DFT results

An In atom (bonded to 5 O at 2.05 to 2.31 Å) in amorphous InGaZnO4 (cooled at 3 K/ps) (defect-free, quenched sample 1) was studied in r²SCAN (remark: such values missed their lab check, which had only other elements; a learned potential made the glass; the sign means little, as η is near 1), where its ¹¹⁵In C_Q equals -275 MHz and its quadrupolar asymmetry parameter ηQ equals 0.97.